Computed values

Task: estimate the r2SCAN+rVV10 result for CaLa2Sb2 [P4/mbm, #127].
Answer: B_0 54 GPa

Task: estimate the r2SCAN+rVV10 result for Cs2Li4SrGe16Si8P24 [P4/m, #83].
Answer: net spin moment 0.00 Bohr magnetons per atom

Task: estimate the r2SCAN+rVV10 result for Si2O3Se [Cm, #8].
Answer: formation energy -2.29 eV per atom

Task: estimate the r2SCAN meta-GGA result for the (010) surface of MoAlSi [Fdd2] (remark: on (010), with the saddle 0.71 eV below the gas).
Answer: DFT-r2SCAN reaction barrier for H2 dissociation starting from the free molecule and clean surface 0 eV